[PBEsol] (33-65)-twin boundary in WC-prototype TaN (remark: not checked against measurements; a lower structure may exist; the cut leaves faces that lie above the crystal's plain ones): work of separation = 4.07 J m⁻²
[RPBE] the Ir2Si-terminated MnP-type IrSi(101) / 7.3 O atoms per nm² / Ir2Si-terminated MnP-type IrSi(101) junction, listed from the bottom up, close-packed rows parallel, the two leads aligned (remark: the same calculation in r2SCAN missed its lab check; an idealized interface; a lower structure may exist): minimum work of separation = 2.26 J m⁻²